Calculated properties

Formula & Symmetry & Case & Theory & Valence band maximum below the vacuum level [eV] \\
\hline
TiGeTe$_4$ & Cmc2$_1$, No. 36 & atomically thin sheet, thickness 1 layer & r2SCAN+rVV10+SOC & 4.68 \\
MgCdTe2 & Pmc21 & (110) surface, 11.9 Å film & HSE12s & 6.10 \\
ordered Hg$_{0.75}$Zn$_{0.25}$Se$_{0.5}$Te$_{0.5}$ (11-20) & R3m, No. 160 & 11.0 Å thick layer & AM05 & 5.06 \\
Mg3MoN4 & C2/m & (110) surface, 11.2 Å film & HISS & 5.40 \\